Calculated properties

CuZnPdO4 in Imma by r²SCAN+U → net spin moment 0.00 μB/atom
V2WMo in Fm-3m by r2SCAN → ΔE$_f$ -0.10 eV per atom